Computed values

## trigonal YAlN$_2$ [#156]
DFT-r2SCAN results
electron effective mass: 0.26 m_e

## rhombohedral NaScCu$_2$Cl$_6$ [#148]
DFT-r2SCAN results
remark: doubtful
electron effective mass: 3.20 m_e

## orthorhombic MgLaNO [#26]
r2SCAN+D3(BJ)-ATM results
electron effective mass: 0.38 m_e

## monoclinic Bi$_3$SbS$_4$F$_4$ [#6]
rVV10 results
electron effective mass: 0.51 m_e

## monoclinic BaGa$_2$O$_4$ [#5]
DFT-HSE06 results
electron effective mass: 0.38 m_e

## SrCaZnTeO6 [Cm]
r2SCAN+D3(BJ)-ATM results
electron effective mass: 0.41 m_e

## tetragonal ordered Hg$_{0.75}$Zn$_{0.25}$Te [#121]
DFT-HSE06 results
electron effective mass: 0.03 m_e

## hexagonal ordered Rb$_2$NaAs$_{0.5}$P$_{0.5}$ [#187]
PBEsol+D3(BJ) results
remark: doubtful: the gap is so narrow that the bands may be inverted
electron effective mass: 0.10 m_e

## trigonal Mg$_2$PbS$_3$ [#164]
TASK results
electron effective mass: 0.46 m_e

## monoclinic Mg$_2$TaN$_3$ [#15]
optB86b-vdW results
electron effective mass: 0.60 m_e

## MgIn2S2Te2 [C2]
mBJ results
electron effective mass: 0.30 m_e

## orthorhombic GaAuO$_3$ [#65]
SCAN+rVV10 results
remark: doubtful
electron effective mass: 1.66 m_e